DFT results

According to r2SCAN+rVV10, YBiCoS5 (P-1) (remark: the magnetic order is undecided) has a total magnetic moment per atom of 0.12 μB/atom. At the r2SCAN+rVV10 level, NiAs2S4 (Fd-3m) shows a ΔH_f of -0.11 eV/atom. According to DFT (r2SCAN), Y2CoSe (Cmcm) has a calculated density of 5.75 g/cm^3, an E_hull (compound itself excluded from the hull) of 27 meV/atom, an energy of cohesion of 4.94 eV/atom and an electronic density of states at the Fermi level N(E_F) of 0.40 per eV per atom. According to DFT (r2SCAN), CeMgScN3 (Imm2) has a ΔH_f of -1.56 eV/atom. At the r2SCAN+rVV10 level, Ta3Te5 (C2/m) shows a calculated density of 9.20 g/cm^3, an E_hull (compound itself excluded from the hull) of 11 meV/atom, an energy of cohesion of 5.10 eV/atom and an electronic density of states at the Fermi level N(E_F) of 0.30 per eV per atom. At the DFT (r2SCAN) level, NaFe4Sb12 (Cm) shows a ΔH_f of 0.11 eV/atom. At the r2SCAN+rVV10 level, MgSb2S4 (C2/m) shows a compression modulus of 29 GPa. At the hybrid DFT (HSE06) level, Mg2Si2Te5S (P2) shows a calculated band gap of 1.71 eV. At the DFT (r2SCAN) level, the (11-20) face of ZrTi3Mn6Si2 (P3m1) shows an E_surf of 2.01 J/m². At the PBEsol+DMFT at 600 K with a fixed double counting level, Ti3N2 (R-3c) shows a smaller of the magnetic-ion shares of the valence and conduction band edge states in DMFT, taken as 0 when no gap exists or a wide band sets it of 0.00 %. According to DFT (PBEsol), Fe2CuAl3 (P4/mmm) has an atomic volume of 11.9 Å^3/atom. According to r2SCAN+rVV10, La2Co2S5 (Pm) has an atomic volume of 22.0 Å^3/atom.